First-principles data

crystal  system  theory  remark  isotropic hyperfine coupling constant of ¹⁷⁷Hf [MHz]  b(¹⁷⁷Hf) in A∥ = a + 2b [MHz]
monoclinic HfO2  F at an interstitial site adjacent to an Al-for-Hf substitution, charge -1, spin 1/2, about C1 symmetry, nucleus: Hf with 7 O at 2.08 to 2.28 Å and 1 F at 2.12 Å, 2.19 Å from the atom with the most spin  DD-PBE0 on HSE06 geometries  this charge is never the stable one; the isotropic part lacks core polarization  -21.9  -0.91